Calculated properties

Compound  Space group  Functional  Formation energy from the elements [eV/atom]
LaCoPd2Ga4  R-3m  r²SCAN  -0.58
NaTmP2O7  C2  r²SCAN  -2.90
Ra2GdBiO6  R-3  r²SCAN  -2.58
TiTa5C4  C2/m  r²SCAN  -0.70
Y2Co2In3  C2/m  r²SCAN  -0.29
CaCu5  R32  r²SCAN  0.15
CsAgPdF6  P312  r²SCAN  -1.86
Mo6GaGe  Pm-3  r²SCAN  -0.18
NaAg3VSe4  P-43m  r2SCAN+rVV10  -0.49
C16H20CuMo6N6O22  P-1  r2SCAN+rVV10  -0.86
CsLi6NbO6  R-3m  r²SCAN  -2.29
CaNi2SiP  P4/nmm  r²SCAN  -0.83